Simulation summary

At the ωB97X-D3(BJ) level, the encounter complex in the gas-phase protolytic reaction of RhF6 with CH3SH yielding Rh(CH3S)F5 and HF (2S + 1 = 4) shows an entropy relative to the separated reactants at 298 K and 1 bar of -127.2 J/(mol K), a fluorine–sulfur interatomic distance for the additional bond joining the reactants of 2.34 Å, a MBO of the extra F–S bond between the two reactants of 0.20, a total Hirshfeld charge of the reactant 1 fragment of -0.55 e and a summed atomic spin populations Σρ_spin of the reactant 1 fragment of 2.14. According to ωB97X-D3(BJ), an intermediate in the addition MoOCl3(g) + BCl3(g) → Mo(BCl2O)Cl4(g) (doublet, both the original and the newly formed bonds present) has an entropy relative to the separated reactants at 298 K and 1 bar of -178.0 J/(mol K), a total Hirshfeld charge of the reactant 1 fragment of 0.16 e and a summed atomic spin populations Σρ_spin of the reactant 1 fragment of 0.98. According to ωB97X-D3(BJ), the reactant complex of the gas-phase ligand exchange HfH3Cl + AlH3 → HfH4 + AlH2Cl (singlet) has an entropy relative to the separated reactants at 298 K and 1 bar of -146.2 J/(mol K), a hafnium–aluminum interatomic distance for the additional bond joining the reactants of 2.64 Å, a MBO of the extra Hf–Al bond between the two reactants of 0.54, a hafnium–hydrogen interatomic distance for the additional bond joining the reactants of 2.11 Å, a MBO of the extra Hf–H bond between the two reactants of 0.34 and a hydrogen–aluminum interatomic distance for the additional bond joining the reactants of 1.67 Å. According to ωB97X-D3(BJ), the association complex formed by SnH3(CH3) and AlH3 in the gas phase before they exchange ligands to yield SnH4 and AlH2(CH3) (S = 0) has an entropy relative to the separated reactants at 298 K and 1 bar of -116.7 J/(mol K), a tin–aluminum interatomic distance for the additional bond joining the reactants of 3.08 Å, a MBO of the extra Sn–Al bond between the two reactants of 0.21, a hydrogen–aluminum interatomic distance for the additional bond joining the reactants of 1.87 Å, a MBO of the extra H–Al bond between the two reactants of 0.27 and a total Hirshfeld charge of the reactant 1 fragment of 0.19 e. At the ωB97X-D3(BJ) level, the reactant complex of the gas-phase oxidative addition Ru(CH3)Cp(CO) + Cl2 → Ru(CH3)CpCl2(CO) (S = 0) shows an entropy relative to the separated reactants at 298 K and 1 bar of -154.8 J/(mol K) and a total Hirshfeld charge of the reactant 1 fragment of 0.00 e. At the ωB97X-D3(BJ) level, the product complex for the gas-phase protonolysis reaction Nb(CH3O)5 + HI → Nb(CH3O)4I + CH3OH (S = 0) shows an entropy relative to the separated reactants at 298 K and 1 bar of -154.5 J/(mol K) and a total Hirshfeld charge of the reactant 1 fragment of 0.15 e. According to ωB97X-D3(BJ), the reactant complex of the gas-phase oxygen transfer Ir(Me-amd)(CO) + N2O → IrO(Me-amd)(CO) + N2 (singlet; Me-amd: N,N'-dimethylacetamidinate) has an entropy relative to the separated reactants at 298 K and 1 bar of -162.9 J/(mol K), an iridium–nitrogen interatomic distance for the additional bond joining the reactants of 1.98 Å, a MBO of the extra Ir–N bond between the two reactants of 0.63 and a total Hirshfeld charge of the reactant 1 fragment of -0.07 e. According to ωB97X-D3(BJ), the reactant complex of the gas-phase protolysis MoO2(acac)2 + HN(CH3)2 → MoO2(N(CH3)2)(acac) + Hacac (singlet; Hacac: acetylacetone (enol), acac: acetylacetonate) has an entropy relative to the separated reactants at 298 K and 1 bar of -176.5 J/(mol K) and a total Hirshfeld charge of the reactant 1 fragment of -0.12 e. According to ωB97X-D3(BJ), the encounter complex in the gas-phase protolytic reaction of W(OH)3Br2 with H2O yielding W(OH)4Br and HBr (2S+1 = 2) has an entropy relative to the separated reactants at 298 K and 1 bar of -138.0 J/(mol K), a total Hirshfeld charge of the reactant 1 fragment of -0.20 e and a summed atomic spin populations Σρ_spin of the reactant 1 fragment of 0.98. At the ωB97X-D3(BJ) level, the association complex formed by Co(CH2CHCH2)(CO)3 and AlH(CH3)2 in the gas phase before they exchange ligands to yield CoH(CO)3 and Al(CH2CHCH2)(CH3)2 (S = 0) shows an entropy relative to the separated reactants at 298 K and 1 bar of -192.8 J/(mol K), a cobalt–aluminum interatomic distance for the additional bond joining the reactants of 2.83 Å, a MBO of the extra Co–Al bond between the two reactants of 0.23 and a total Hirshfeld charge of the reactant 1 fragment of 0.27 e. At the ωB97X-D3(BJ) level, an intermediate of the gas-phase ligand exchange NiCp(NO) + AlCl3 → NiCl(NO) + AlCpCl2 (singlet spin state, old bonds retained alongside the new) (remark: spin-contaminated) shows an entropy relative to the separated reactants at 298 K and 1 bar of -151.3 J/(mol K), a nickel–chlorine interatomic distance for the additional bond joining the reactants of 2.45 Å, a MBO of the extra Ni–Cl bond between the two reactants of 0.37, a total Hirshfeld charge of the reactant 1 fragment of 0.10 e and an absolute net spin population of the first-reactant fragment of 0.05. According to ωB97X-D3(BJ), a gas-phase ligand-exchange intermediate (reactants ZrF4 + BCl3, products ZrClF3 + BCl2F) (singlet spin state, old bonds retained alongside the new) has an entropy relative to the separated reactants at 298 K and 1 bar of -156.3 J/(mol K), a zirconium–chlorine interatomic distance for the additional bond joining the reactants of 2.69 Å, a MBO of the extra Zr–Cl bond between the two reactants of 0.44 and a total Hirshfeld charge of the reactant 1 fragment of -0.04 e. According to ωB97X-D3(BJ), the exit-channel complex of the gas-phase Nb(CH3)3Cl2 + BH3 → NbH(CH3)2Cl2 + BH2CH3 ligand exchange (S = 0) has an entropy relative to the separated reactants at 298 K and 1 bar of -167.0 J/(mol K), a niobium–boron interatomic distance for the additional bond joining the reactants of 2.25 Å, a MBO of the extra Nb–B bond between the two reactants of 0.64, a length of the shorter additional bond between the reactants (Nb-H) of 1.96 Å, a MBO(Nb–H) for the shorter additional inter-reactant bond of 0.33 and a niobium–hydrogen interatomic distance (longer additional reactant–reactant bond) of 2.12 Å. At the ωB97X-D3(BJ) level, the reactant complex of the gas-phase ligand exchange Cu(P(CH3)3)(acac) + BH3 → CuH(P(CH3)3) + BH2OC(CH3)(CHC(CH3)(O)) (singlet; acac: acetylacetonate) shows an entropy relative to the separated reactants at 298 K and 1 bar of -161.8 J/(mol K) and a total Hirshfeld charge of the reactant 1 fragment of 0.40 e. According to ωB97X-D3(BJ), the reactant complex of the gas-phase ligand exchange SiH(N(CH3)2)3 + AlCl3 → SiHCl(N(CH3)2)2 + Al(N(CH3)2)Cl2 (S = 0) has an entropy relative to the separated reactants at 298 K and 1 bar of -200.0 J/(mol K) and a total Hirshfeld charge of the reactant 1 fragment of 0.32 e. According to ωB97X-D3(BJ), the encounter complex in the gas-phase protolytic reaction of Sn(CH3O)Cl3 with CH3OH yielding Sn(CH3O)2Cl2 and HCl (S = 0) has an entropy relative to the separated reactants at 298 K and 1 bar of -163.0 J/(mol K) and a total Hirshfeld charge of the reactant 1 fragment of -0.20 e.